When C22H8S6 [P-1] is calculated with r²SCAN+rVV10 (remark: doubtful), the me* is 8.24 m0. We ran r²SCAN on orthorhombic PbZn3S2Se2 [Pmm2, orthorhombic] and found that its me* is 0.43 m0.